* InGaZnO4 (amorphous, low density, 5.53 g/cm³), O atom (bonded to 2 In, 1 Ga and 1 Zn; 3.46 Å from the defect) at an O vacancy holding two H (charge +2; as one H on metal and a hydroxyl; the missing O was bonded to 3 In and 1 Ga; nearest metals Ga at 1.9 Å, In at 2.3 Å, In at 2.4 Å, In at 2.6 Å and In at 3.5 Å): r²SCAN (remark: such values missed their lab check; a learned potential made the glass; includes a lasting rearrangement of the glass) ¹⁷O C_Q 1.94 MHz, asymmetry parameter of the nuclear quadrupole interaction 0.89
* non-crystalline In–Ga–Zn oxide with [In]:[Ga]:[Zn] = 1:2:1, O atom (bonded to 2 In and 2 Zn; 3.38 Å from the defect) at an O vacancy (charge +2; the missing O was bonded to 2 In and 1 Ga; nearest metals Ga at 2.0 Å, In at 2.0 Å, In at 2.9 Å, In at 3.4 Å and Ga at 3.5 Å): LAK on r²SCAN geometries (remark: such values missed their lab check; a learned potential made the glass; includes a lasting rearrangement of the glass) ¹⁷O C_Q -2.37 MHz